Simulation summary

trigonal Bi2CeLi3 (P-3m1, #164), biaxially strained by +1.5% in the (10-10) plane; DFT-LDA; highest spin moment of any atom 0.928 μ_B